Calculated properties

| Formula | Space group | System | Functional | Remark | Result |
|---|---|---|---|---|---|
| SiGe | F-43m | C migration by the interstitial mechanism, ordered zinc-blende, charge 0 | r2SCAN | - | 3D migration energy barrier Em 0.87 eV |
| Sc5GeS4 | I4/m | S diffusion via vacancies, path: the easiest | r2SCAN on a learned potential's paths | - | diffusion energy barrier 2.98 eV |
| polar orthorhombic hafnium oxide | - | As interstitial migration, charge state -1 | RPA+ on HSE06's orbitals | this method missed its lab check | activation energy for migration along [1 0 0] 0.57 eV |
| rutile tin dioxide | P42/mnm | diffusion of Sn-site In via Sn vacancies, charge state -5 | HSE06 | r2SCAN's barrier changed by -0.46 eV from the smaller supercell to the larger, so it may not be converged in the cell's size; The guest and the vacancy have formal charges of one sign, so they may repel, and be kept together only by the definition | 3D migration energy barrier Em 2.17 eV; energy of the highest-lying transition state in which the impurity atom moves 2.04 eV |
| aluminum arsenide | - | diffusion of Al-site In via Al vacancies, charge state -3 | HSE06 | - | 3D migration energy barrier Em 1.94 eV; energy of the highest-lying transition state in which the impurity atom moves 1.57 eV |
| rock-salt rubidium chloride | - | Cl diffusion via vacancies, charge state +1 | RPA+ on r2SCAN's orbitals | - | Em (shortest jump, 4.68 Å) 0.69 eV |
| InGaAs2 | P-4m2 | Ge migration by the interstitial mechanism, ordered zinc-blende, charge +2 | r2SCAN | - | Em in the (0 0 1) plane 1.03 eV; three-dimensional diffusion barrier (upper limit) 1.09 eV |
| corundum alumina | - | Be interstitial migration, charge state +2 | r2SCAN | this method missed its lab check | energy barrier for migration in three dimensions 1.72 eV |
| In2S3 | R-3c | S migration by the vacancy mechanism, charge: -2, path: the easiest | HSE06 on a learned potential's paths | - | diffusion energy barrier 1.03 eV |
| SiC | - | B migration by the interstitial mechanism, 4H, charge +1 | HSE06 | this method missed its lab check | Em in the (0 0 1) plane 1.01 eV |
| magnesium oxide | - | Cu interstitial migration, charge state +1 | r2SCAN | this method missed its lab check | energy barrier for migration in three dimensions 0.19 eV |
| zinc telluride | - | Mn interstitial migration, charge state +2, unpaired electrons: 5 | RPA+ on HSE06's orbitals | this method missed its lab check | energy barrier for migration in three dimensions 0.58 eV |
| zinc selenide | - | Si interstitial migration, charge state 0 | HSE06 | this method missed its lab check | energy barrier for migration in three dimensions 0.69 eV |
| gallium arsenide | - | diffusion of Ga-site Mg via Ga vacancies, charge state -4 | r2SCAN | The guest and the vacancy have formal charges of one sign, so they may repel, and be kept together only by the definition; In r2SCAN a form with the empty site further from the guest, or the host further rearranged, lies up to 0.2 eV below the lowest compact form; The r2SCAN search in 216 sites also met a path whose top is at only about 1.8 eV; this method missed its lab check | energy barrier for migration in three dimensions 2.11 eV |
| ordered ferroelectric HZO | Pc | Ag interstitial migration, charge state +1 | HSE06 | - | migration barrier Em in the [1 0 0] direction 1.22 eV |
| GaN | - | Au migration by the interstitial mechanism, wurtzite, charge +1 | RPA+ on r2SCAN's orbitals | this method missed its lab check | Em in the (0 0 1) plane 1.09 eV |